At the r²SCAN level, Cu₂LiSi (110) (space group Fm3̄m, #225) shows a surface energy per unit area of 1.13 J/m².